DFT results

## HfWO5 in Pmn21, +2% biaxial strain in the (100) plane
MACE-MPA-0 (machine-learned potential) results
energy relative to the unstrained cell: 11.54 meV/atom
mean in-plane stress, positive in tension: 5.897 GPa

## Mo₂SeTe₃, two-dimensional crystal, -0.5% uniaxial strain in its plane, at right angles to a shortest lattice vector
PET-OMAD-S (machine-learned potential) results
energy relative to the unstrained cell: 0.240 meV/atom
uniaxial stress, positive in tension: -0.449 N/m

## monoclinic indium(II) selenide in C2/m, +2.4% biaxial strain in the (001) plane
PET-MAD-S 1.6+D3(BJ) (machine-learned potential) results
energy relative to the unstrained cell: 5.992 meV/atom
mean in-plane stress, positive in tension: 1.483 GPa

## NbWMo₂ in Pm, +3% biaxial strain in the (001) plane, other dimensions held
PET-OMAD-S (machine-learned potential) results
energy relative to the unstrained cell: 44.65 meV/atom
mean in-plane stress, positive in tension: 14.10 GPa

## Ge₃Si₃N₈ in C2, +2% biaxial strain in the (010) plane, other dimensions held
DFT (PBEsol) results
energy relative to the unstrained cell: 12.60 meV/atom
mean in-plane stress, positive in tension: 9.455 GPa

## Pb₃SnSTe₃ in P4/mmm, +1% biaxial strain in the (001) plane
SevenNet-l3i5 (machine-learned potential) results
energy relative to the unstrained cell: 2.057 meV/atom
mean in-plane stress, positive in tension: 0.981 GPa

## carbon (C), two-dimensional crystal, +1% biaxial strain in its plane
DFT (PBEsol) results
energy relative to the unstrained cell: 5.420 meV/atom
mean in-plane stress, positive in tension: 4.069 N/m

## tetragonal BiOCl in P4/nmm, +2% uniaxial strain along [001]
DFT-LDA results
energy relative to the unstrained cell: 0.957 meV/atom
uniaxial stress, positive in tension: 0.853 GPa

## Pb₅STe₄ in I4/mmm, +3% uniaxial strain along [100], other dimensions held
DFT (PBE) results
energy relative to the unstrained cell: 6.257 meV/atom
uniaxial stress, positive in tension: 1.936 GPa

## Pb7S6Se in C2/m, +2% uniaxial strain along [001], other dimensions held
DFT (PBEsol) results
energy relative to the unstrained cell: 2.721 meV/atom
uniaxial stress, positive in tension: 1.659 GPa

## jadeite (NaAlSi₂O₆), -1.5% biaxial strain in the (001) plane
DFT (PBE) results
energy relative to the unstrained cell: 4.167 meV/atom
mean in-plane stress, positive in tension: -4.062 GPa

## L10 PtMn, +3% uniaxial strain along [001], other dimensions held
PET-OMat-S (machine-learned potential) results
remark: doubtful: it relaxed to a cell whose proportions differ from the given one's by over 8%
energy relative to the unstrained cell: 8.923 meV/atom
uniaxial stress, positive in tension: 6.212 GPa

## In₂SbBi in R3m, +1.6% biaxial strain in the (0001) plane, other dimensions held
DFT (PBEsol) results
energy relative to the unstrained cell: 5.016 meV/atom
mean in-plane stress, positive in tension: 1.348 GPa

## SiO2 in C2221, -1% biaxial strain in the (001) plane
DFT (PBEsol) results
energy relative to the unstrained cell: 0.633 meV/atom
mean in-plane stress, positive in tension: -0.803 GPa

## In₄AlP₅ in R3m, -3% biaxial strain in the (0001) plane, other dimensions held
PET-OMat-S (machine-learned potential) results
energy relative to the unstrained cell: 23.16 meV/atom
mean in-plane stress, positive in tension: -5.229 GPa

## B2 NiMn in Pm3̄m, -4.5% uniaxial strain along [111], other dimensions held
MEAM (force field) results
energy relative to the unstrained cell: 22.94 meV/atom
uniaxial stress, positive in tension: -14.83 GPa

## Zn₂Cd₄SeTe₅ in Pmm2, +2.4% biaxial strain in the (010) plane, other dimensions held
SevenNet-0+D3(BJ) (machine-learned potential) results
energy relative to the unstrained cell: 10.19 meV/atom
mean in-plane stress, positive in tension: 2.025 GPa

## indium monobismuthide (InBi) in Immm, +1% uniaxial strain along [100]
MACE-MPA-0 (machine-learned potential) results
energy relative to the unstrained cell: 0.428 meV/atom
uniaxial stress, positive in tension: 0.437 GPa

## Li₂Zn₂GaSb in Pm, -3.6% biaxial strain in the (001) plane
SevenNet-l3i5 (machine-learned potential) results
energy relative to the unstrained cell: 12.33 meV/atom
mean in-plane stress, positive in tension: -3.000 GPa

## Pt₃ZnO₆ in Cmmm, +0.5% uniaxial strain along [100]
DFT (PBEsol) results
energy relative to the unstrained cell: 0.210 meV/atom
uniaxial stress, positive in tension: 1.378 GPa

## KLiAu₂S₂ in Amm2, +0.8% biaxial strain in the (001) plane
PET-MAD-S 1.6+D3(BJ) (machine-learned potential) results
energy relative to the unstrained cell: 0.376 meV/atom
mean in-plane stress, positive in tension: 0.309 GPa

## tungsten diphosphide (WP₂) in Cmc2₁, +1% biaxial strain in the (100) plane, other dimensions held
CHGNet 0.3.0 (machine-learned potential) results
energy relative to the unstrained cell: 2.203 meV/atom
mean in-plane stress, positive in tension: 2.339 GPa

## ZrRuGe2Si2 in C2, -1% uniaxial strain along [010]
MACE-MPA-0 (machine-learned potential) results
energy relative to the unstrained cell: 0.614 meV/atom
uniaxial stress, positive in tension: -1.269 GPa

## 8H-carborundum, +0.75% biaxial strain in the (0001) plane
Tersoff (force field) results
energy relative to the unstrained cell: 2.131 meV/atom
mean in-plane stress, positive in tension: 4.327 GPa

## HfOs in Pm-3m, -2% biaxial strain in the (111) plane
MACE-MPA-0 (machine-learned potential) results
energy relative to the unstrained cell: 18.80 meV/atom
mean in-plane stress, positive in tension: -8.907 GPa

## Cd6S2Se3Te in P31m, +2.4% uniaxial strain along [0001]
MACE-MPA-0 (machine-learned potential) results
energy relative to the unstrained cell: 3.015 meV/atom
uniaxial stress, positive in tension: 1.373 GPa

## HfTi3O8 in Immm, +1% uniaxial strain along [010]
MACE-MPA-0+D3(BJ) (machine-learned potential) results
energy relative to the unstrained cell: 1.313 meV/atom
uniaxial stress, positive in tension: 3.791 GPa

## PbCdS2O6 in Pm, +2% uniaxial strain along [001]
DFT-LDA results
energy relative to the unstrained cell: 0.842 meV/atom
uniaxial stress, positive in tension: 1.040 GPa

## CaPbTi₂O₆ in Pmm2, -0.75% uniaxial strain along [010]
DFT-LDA results
remark: doubtful: it includes the strain energy of another functional's geometry
energy relative to the unstrained cell: 0.189 meV/atom

## SnGe4STe4 in R3m, +2.4% biaxial strain in the (0001) plane
rev-vdW-DF2 results
energy relative to the unstrained cell: 7.908 meV/atom
mean in-plane stress, positive in tension: 1.934 GPa

## LiAgSe in P4/nmm, +2% biaxial strain in the (001) plane
MACE-MPA-0 (machine-learned potential) results
energy relative to the unstrained cell: 3.249 meV/atom
mean in-plane stress, positive in tension: 1.336 GPa

## Ti₂Si₃C₅ in P3m1, +0.8% uniaxial strain along [1-100]
MACE-MPA-0 (machine-learned potential) results
energy relative to the unstrained cell: 0.623 meV/atom
uniaxial stress, positive in tension: 2.164 GPa